hexagonal PbSb in P-6m2, no. 187 (constrained to the PbBi lattice) was studied in DFT (PBEsol), where its mean nearest-neighbor separation equals 3.411 Å and its Sb-site bond length averaged over the 12 nearest neighbours equals 3.491 Å. tetragonal BaCd2PAs in P4mm, no. 99 (constrained to the BaCa2PAs lattice) was studied in DFT (PBE), where its mean nearest-neighbor separation equals 2.921 Å and its Cd-site bond length averaged over the 4 nearest neighbours equals 2.874 Å. Within DFT (PBEsol), WTi3O8 in P2/m (+0.75% shear strain between [010] and [001]) is found to have a mean nearest-neighbor separation of 1.940 Å, a distance from oxygen to the closest atom in its first coordination shell of 1.908 Å and a longest O–X distance (X = first-shell neighbor) of 2.021 Å. Within DFT (r2SCAN), rhombohedral TiVCSi in R3m, no. 160 (constrained to the ZrVCSi lattice) is found to have a mean nearest-neighbor separation of 2.267 Å and a Ti-site bond length averaged over the 3 nearest neighbours of 2.141 Å. Within DFT (PBE), Ag2Sn3 in P-3m1 (-3% uniaxial strain along [11-20], other dimensions held) is found to have a mean nearest-neighbor separation of 2.882 Å, a distance from tin to the closest atom in its first coordination shell of 2.868 Å and a longest Sn–X distance (X = first-shell neighbor) of 3.659 Å. NaNbS2 in P63/mmc (-3.6% biaxial strain in the (10-10) plane, other dimensions held) was studied in DFT (PBE), where its mean nearest-neighbor separation equals 2.531 Å, its distance from niobium to the closest atom in its first coordination shell equals 2.472 Å and its longest Nb–X distance (X = first-shell neighbor) equals 2.496 Å. 2H-PbI2 (ε_biax = -2.25% in the (0001) plane, all other strains zero) was studied in PBE+D3(BJ), where its mean nearest-neighbor separation equals 3.218 Å, its distance from lead to the closest atom in its first coordination shell equals 3.218 Å and its longest Pb–X distance (X = first-shell neighbor) equals 3.218 Å. MgZn4O5 in R3m (+2% biaxial strain in the (10-10) plane, other dimensions held) was studied in DFT (PBEsol), where its mean nearest-neighbor separation equals 1.996 Å, its distance from zinc to the closest atom in its first coordination shell equals 1.997 Å and its longest Zn–X distance (X = first-shell neighbor) equals 2.009 Å. tetragonal CdZn4S5 in I-4m2, no. 119 (constrained to the CdZn4Se5 lattice) was studied in DFT (PBEsol), where its mean nearest-neighbor separation equals 2.464 Å and its S-site bond length averaged over the 4 nearest neighbours equals 2.482 Å. orthorhombic GeSi7 in Pmm2, no. 25 (+4.5% shear deformation between [100] and [010]) was studied in DFT (PBEsol), where its mean nearest-neighbor separation equals 2.356 Å, its distance from silicon to the closest atom in its first coordination shell equals 2.348 Å and its longest Si–X distance (X = first-shell neighbor) equals 2.396 Å. Within DFT (PBE), Heusler TiFe2Sn in Fm-3m (+1.12% shear strain between [001] and [110]) is found to have a mean nearest-neighbor separation of 2.598 Å, a distance from iron to the closest atom in its first coordination shell of 2.596 Å and a longest Fe–X distance (X = first-shell neighbor) of 2.630 Å. Within DFT (PBE), rhombohedral Mg5Zn3O8 in R3m, no. 160 (ε_biax = +1% in the (0001) plane, all other strains zero) is found to have a mean nearest-neighbor separation of 2.151 Å, a distance from oxygen to the closest atom in its first coordination shell of 2.121 Å and a longest O–X distance (X = first-shell neighbor) of 2.215 Å. Within DFT (PBE), rhombohedral Ga3Al2P5 in R3m, no. 160 (constrained to the Ga3Al2As5 lattice) is found to have a mean nearest-neighbor separation of 2.481 Å and a P-site bond length averaged over the 4 nearest neighbours of 2.485 Å. LuPrSn6 in P4/mmm (+1.6% biaxial strain in the (001) plane, other dimensions held) was studied in DFT (PBE), where its mean nearest-neighbor separation equals 3.338 Å, its distance from tin to the closest atom in its first coordination shell equals 3.317 Å and its longest Sn–X distance (X = first-shell neighbor) equals 3.407 Å. trigonal TiPd3Al2 in P-3m1, no. 164 (constrained to the TiNi3Al2 lattice) was studied in DFT (PBEsol), where its mean nearest-neighbor separation equals 2.499 Å and its avg. 1NN shell distance (Pd site) equals 2.636 Å. Within DFT (PBEsol), In2Sb2AlP5 in Cm (on the lattice of In2Ga2AlP5) is found to have a mean nearest-neighbor separation of 2.459 Å and a Sb-site bond length averaged over the 4 nearest neighbours of 2.709 Å. Within DFT (PBE), BaSrZrNbO6 in P4mm (+2.4% biaxial strain in the (100) plane, other dimensions held) is found to have a mean nearest-neighbor separation of 2.255 Å, a distance from strontium to the closest atom in its first coordination shell of 2.920 Å and a longest Sr–X distance (X = first-shell neighbor) of 2.971 Å. Within DFT (PBE), Mg2Zn2SeTe3 in Pmm2 (+5.4% shear strain between [001] and [010]) is found to have a mean nearest-neighbor separation of 2.624 Å, a distance from selenium to the closest atom in its first coordination shell of 2.575 Å and a longest Se–X distance (X = first-shell neighbor) of 2.614 Å. Ruddlesden–Popper Li2SrNb2O7 in Cmcm, no. 63 (ε_biax = +1.5% in the (001) plane, all other strains zero) was studied in DFT (PBE), where its mean nearest-neighbor separation equals 2.033 Å, its distance from oxygen to the closest atom in its first coordination shell equals 1.875 Å and its longest O–X distance (X = first-shell neighbor) equals 2.271 Å. Within PBE+D3(BJ), orthorhombic NbW2MoS8 in Imm2, no. 44 (-4.5% [001] uniaxial strain, lateral dimensions fixed) is found to have a mean nearest-neighbor separation of 2.386 Å, a distance from tungsten to the closest atom in its first coordination shell of 2.380 Å and a longest W–X distance (X = first-shell neighbor) of 2.408 Å. A two-dimensional (2D) nanosheet of PbO was studied in DFT (PBEsol), where its mean nearest-neighbor separation equals 2.315 Å, its vertical distance between the top and bottom atoms equals 2.387 Å, its length of lattice vector a equals 3.967 Å and its Pb-site bond length averaged over the 4 nearest neighbours equals 2.315 Å. hexagonal Al3C2Si in P6_3/mmc, no. 194 (constrained to the Ti3C2Si lattice) was studied in DFT (PBEsol), where its mean nearest-neighbor separation equals 2.161 Å and its avg. 1NN shell distance (Al site) equals 2.079 Å. Within DFT (PBE), rhombohedral Cd2SnGeO6 in R3, no. 146 (constrained to the Zn2SnGeO6 lattice) is found to have a mean nearest-neighbor separation of 1.949 Å. monoclinic In4Al2P5Sb in Pm, no. 6 (-4.5% [001] uniaxial strain, lateral dimensions fixed) was studied in DFT (PBEsol), where its mean nearest-neighbor separation equals 2.426 Å, its distance from antimony to the closest atom in its first coordination shell equals 2.586 Å and its longest Sb–X distance (X = first-shell neighbor) equals 2.714 Å.